{"compound": "Cu5InGe", "space_group": "P4/mmm", "method": "r²SCAN", "plasma energy [eV]": 7.70, "√⟨v_F²⟩ [×10⁵ m/s]": 10.2, "ρλ [×10⁻¹⁶ Ω m²]": 8.71, "minimum plasma frequency [eV]": 7.05, "largest principal value of ωp [eV]": 8.00, "electrical resistivity times electron mean free path (ρ·λ) for transport along the best axis [×10⁻¹⁶ Ω m²]": 8.06}